r²SCAN, under hydrostatic pressure predicts that CuPt-ordered Ga0.5Al0.5As has a bulk modulus under hydrostatic pressure of 74 GPa.
r²SCAN, under hydrostatic pressure gives anosovite-type Ta3N5 a bulk modulus under hydrostatic pressure of 259 GPa.